r2SCAN run on a-InGaZnO (In:Ga:Zn = 2:1:3), Zn atom (bonded to 4 O; 2.70 Å from the defect) at an O vacancy holding two H (charge 0; as two H on metals; the missing O was bonded to 2 In and 2 Zn; nearest metals In at 2.2 Å, In at 2.2 Å, Zn at 2.4 Å, Zn at 3.1 Å and Zn at 3.1 Å) (remark: such values missed their lab check; a learned potential made the glass) finished: C_Q (e²qQ/h) of ⁶⁷Zn = 15.4 MHz, asymmetry parameter η of the electric field gradient tensor = 0.30
r2SCAN run on amorphous In-Zn oxide (In:Zn = 1:2), Zn atom (bonded to 4 O at 1.90 to 2.06 Å), defect-free, quenched sample 6 (remark: such values missed their lab check; a learned potential made the glass) finished: C_Q (e²qQ/h) of ⁶⁷Zn = 28.1 MHz, asymmetry parameter η of the electric field gradient tensor = 0.15
r2SCAN run on amorphous In-Zn oxide (In:Zn = 1:5), Zn atom (with a share of the trapped electrons; neighbours O at 1.92, 2.01 and 2.01 Å; nearest metal In at 2.52 Å; 1.91 Å from the defect) at an O vacancy with one H 3.5 Å away (charge -1; as H on metal; the missing O was bonded to 1 In and 3 Zn; the metals nearest to the vacant site are In at 1.6 Å, Zn at 1.9 Å, Zn at 2.6 Å, Zn at 2.6 Å and Zn at 3.0 Å) (remark: such values missed their lab check; a learned potential made the glass; metals trap two of the electrons, and in HSE06 such forms are almost never as stable as charge +1; includes a lasting rearrangement of the glass; the sign means little, as η is near 1) finished: C_Q (e²qQ/h) of ⁶⁷Zn = -12.9 MHz, asymmetry parameter η of the electric field gradient tensor = 1
LAK on r2SCAN geometries run on amorphous In-Ga-Zn oxide (In:Ga:Zn = 1:1:2), Zn atom (bonded to 4 O; 3.43 Å from the defect) at an O vacancy (charge 0; the missing O was bonded to 2 In and 2 Zn; nearest metals Zn at 1.6 Å, In at 1.9 Å, In at 2.4 Å, Zn at 2.6 Å and Ga at 3.3 Å) (remark: such values missed their lab check; a learned potential made the glass) finished: C_Q (e²qQ/h) of ⁶⁷Zn = -23.9 MHz
r2SCAN run on amorphous Ga-Zn-O with Ga:Zn = 1:5, Zn atom (bonded to 4 O; 2.60 Å from the defect) at an O vacancy (charge 0; the missing O was bonded to 2 Ga and 1 Zn; nearest metals Ga at 1.3 Å, Ga at 1.5 Å, Zn at 2.6 Å, Zn at 3.1 Å and Zn at 3.1 Å) (remark: such values missed their lab check; a learned potential made the glass) finished: C_Q (e²qQ/h) of ⁶⁷Zn = -19.7 MHz, asymmetry parameter η of the electric field gradient tensor = 0.53
HSE06 on r2SCAN geometries run on amorphous In-Zn-O with In:Zn = 1:3, Zn atom (neighbours O at 1.99, 2.00 and 2.02 Å; H at 1.55 Å; nearest metal Zn at 2.93 Å; 1.55 Å from the defect) at interstitial H (charge -1; as H on metal; nearest metals Zn at 1.5 Å, Zn at 1.8 Å, Zn at 2.1 Å, Zn at 2.7 Å and Zn at 3.1 Å) (remark: such values missed their lab check; a learned potential made the glass; usually not the lowest form at this charge) finished: C_Q (e²qQ/h) of ⁶⁷Zn = -16.5 MHz, asymmetry parameter η of the electric field gradient tensor = 0.61
LAK on r2SCAN geometries run on amorphous Ga-Zn oxide (Ga:Zn = 1:1), Zn atom (bonded to 4 O; 3.51 Å from the defect) at an O vacancy with one H 2.8 Å away (charge -1; as H on metal; the missing O was bonded to 2 Ga and 1 Zn; the metals nearest to the vacant site are Ga at 1.5 Å, Zn at 1.9 Å, Ga at 2.1 Å, Zn at 3.3 Å and Ga at 3.4 Å) (remark: such values missed their lab check; a learned potential made the glass; metals trap two of the electrons) finished: C_Q (e²qQ/h) of ⁶⁷Zn = -23.3 MHz
r2SCAN run on amorphous In-Zn oxide (In:Zn = 2:1), Zn atom (bonded to 4 O; 2.46 Å from the defect) at interstitial H (charge -1; as a hydroxyl; nearest metals Zn at 2.5 Å, Zn at 2.6 Å, In at 2.7 Å, In at 2.8 Å and In at 2.9 Å) (remark: such values missed their lab check; a learned potential made the glass; metals trap two of the electrons, and in HSE06 such forms are almost never as stable as charge +1; includes a lasting rearrangement of the glass) finished: C_Q (e²qQ/h) of ⁶⁷Zn = 18.7 MHz, asymmetry parameter η of the electric field gradient tensor = 0.47
LAK on r2SCAN geometries run on amorphous In-Ga-Zn oxide (In:Ga:Zn = 1:3:6), Zn atom (neighbours O at 1.92, 2.00 and 2.45 Å; H at 1.61 Å; nearest metal Zn at 2.75 Å; 1.61 Å from the defect) at an O vacancy with one H 2.5 Å away (charge -1; as H on metal; the missing O was bonded to 1 Ga and 2 Zn; the metals nearest to the vacant site are Zn at 1.3 Å, Ga at 1.7 Å, Ga at 2.8 Å, Zn at 2.9 Å and Zn at 3.4 Å) (remark: such values missed their lab check; a learned potential made the glass; metals trap two of the electrons, and in HSE06 such forms are almost never as stable as charge +1) finished: C_Q (e²qQ/h) of ⁶⁷Zn = 34.6 MHz, asymmetry parameter η of the electric field gradient tensor = 0.58
LAK on r2SCAN geometries run on a-InGaZnO (In:Ga:Zn = 2:1:1), Zn atom (bonded to 6 O; 2.72 Å from the defect) at interstitial H (charge +1; as a hydroxyl; nearest metals Zn at 2.5 Å, In at 2.6 Å, Zn at 2.7 Å, Ga at 2.9 Å and Zn at 2.9 Å) (remark: such values missed their lab check; a learned potential made the glass; includes a lasting rearrangement of the glass) finished: C_Q (e²qQ/h) of ⁶⁷Zn = -10.6 MHz
LAK on r2SCAN geometries run on amorphous Ga-Zn-O with Ga:Zn = 1:2, Zn atom (bonded to 4 O; 3.36 Å from the defect) at interstitial H (charge -1; as H on metal; nearest metals Ga at 1.7 Å, Zn at 1.7 Å, Ga at 2.6 Å, Zn at 2.9 Å and Zn at 3.3 Å) (remark: such values missed their lab check; a learned potential made the glass; usually not the lowest form at this charge) finished: C_Q (e²qQ/h) of ⁶⁷Zn = 15.1 MHz
LAK on r2SCAN geometries run on amorphous Ga-Zn-O with Ga:Zn = 2:1, Zn atom (bonded to 3 O; 3.92 Å from the defect) at an O vacancy (charge +2; the missing O was bonded to 2 Ga and 1 Zn; nearest metals Ga at 2.3 Å, Zn at 2.3 Å, Ga at 2.4 Å, Ga at 3.1 Å and Ga at 3.4 Å) (remark: such values missed their lab check; a learned potential made the glass) finished: C_Q (e²qQ/h) of ⁶⁷Zn = 53.2 MHz
r2SCAN run on a-InGaZnO (In:Ga:Zn = 1:4:1), Zn atom (bonded to 4 O; 3.64 Å from the defect) at an O vacancy (charge +2; the missing O was bonded to 2 Ga and 1 Zn; nearest metals Zn at 2.0 Å, Ga at 2.4 Å, Ga at 3.0 Å, Zn at 3.5 Å and In at 3.6 Å) (remark: such values missed their lab check; a learned potential made the glass) finished: C_Q (e²qQ/h) of ⁶⁷Zn = 40.0 MHz, asymmetry parameter η of the electric field gradient tensor = 0.47
HSE06 on r2SCAN geometries run on a-InGaZnO (In:Ga:Zn = 3:1:1), Zn atom (bonded to 4 O; 3.93 Å from the defect) at an O vacancy (charge 0; the missing O was bonded to 2 In and 2 Zn; nearest metals Zn at 1.6 Å, Zn at 1.8 Å, In at 1.8 Å, In at 2.5 Å and Zn at 3.7 Å) (remark: such values missed their lab check; a learned potential made the glass) finished: C_Q (e²qQ/h) of ⁶⁷Zn = 18.9 MHz
HSE06 on r2SCAN geometries run on a-InGaZnO (In:Ga:Zn = 1:1:4), Zn atom (bonded to 4 O at 1.91 to 2.00 Å), no defects, quench #5 (remark: such values missed their lab check; a learned potential made the glass) finished: C_Q (e²qQ/h) of ⁶⁷Zn = 21.1 MHz
HSE06 on r2SCAN geometries run on amorphous In-Zn-O with In:Zn = 1:1, Zn atom (bonded to 4 O at 1.95 to 2.00 Å) (the lower in coupling of 2 such), no defects, quench #7 (remark: such values missed their lab check; a learned potential made the glass) finished: C_Q (e²qQ/h) of ⁶⁷Zn = -9.2 MHz
HSE06 on r2SCAN geometries run on a-InGaZnO (In:Ga:Zn = 2:1:2), Zn atom (bonded to 4 O; 2.61 Å from the defect) at an O vacancy (charge 0; the missing O was bonded to 1 In, 1 Ga and 1 Zn; nearest metals Ga at 1.7 Å, Zn at 1.8 Å, Zn at 2.6 Å, In at 2.9 Å and Ga at 3.7 Å) (remark: such values missed their lab check; a learned potential made the glass) finished: C_Q (e²qQ/h) of ⁶⁷Zn = 21.4 MHz